{"formula": "methylated amorphous SiO2 (a model of SiOCH), with 2.8 Si-CH3 and 1.4 OH per nm²", "case": "reaction MeSO3H → O3SMe* + H* (by O-H scission, opening one of the surface's Si-O bonds; MeSO3H = methanesulfonic acid), 1.45 nm² cell, gas at 10 Pa", "xc": "transition-state theory on rev-vdW-DF2//r2SCAN+rVV10", "remark": "this method missed its lab check on sticking probabilities; one patch of a glass that a learned potential made; the product can fall back, so it assumes a further step that takes 1 s; the slab may have a lower form; with estimated vibrations", "base-10 logarithm of the per-site net rate in s⁻¹ at 150 °C, assuming no competing reactions": -20.3, "base-10 logarithm of the per-site net rate in s⁻¹ at 250 °C, assuming no competing reactions": -19.2, "base-10 logarithm of the per-site net rate in s⁻¹ at 350 °C, assuming no competing reactions": -18.4, "base-10 logarithm of the per-site net rate in s⁻¹ at 450 °C, assuming no competing reactions": -17.8}
{"formula": "4H-SiC", "case": "zirconium diffusing interstitially, path: the lowest for long-range travel within one plane, charge 0", "xc": "DFT (PBEsol)", "remark": "a change of spin could lower the barrier; not checked against measurements", "E_m [eV]": 1.85, "activation volume for migration (positive when the barrier increases with pressure) [Å^3]": -0.5}
{"formula": "α-Al2O3", "case": "oxygen vacancy defect paired with chlorine substituting for oxygen (Vac_O–Cl_O), charge 0, spin 1/2, about C1 symmetry, nucleus: O with 4 Al at 1.82 to 2.01 Å, 2.62 Å from the atom with the most spin", "xc": "DD-PBE0 on HSE06 geometries", "¹⁷O isotropic hyperfine coupling constant [MHz]": -69.2, "oxygen-17 anisotropic hyperfine constant b, defined by A∥ = a + 2b [MHz]": -7.62, "nuclear quadrupole coupling constant of ¹⁷O [MHz]": 2.23, "net spin within the atom's Voronoi cell [electrons]": 0.057}
{"formula": "reaction Si2* → 2 Si* on Si-terminated tetragonal MoSi2(112)", "xc": "rev-vdW-DF2", "remark": "the saddle has no imaginary mode on a rigid slab; the surface itself rearranges", "length of the breaking Si-Si bond at the TS [angstrom]": 3.25, "q_Bader(ads) at the TS [e]": 0.16, "ZPE correction to E_a,fwd [eV]": -0.02}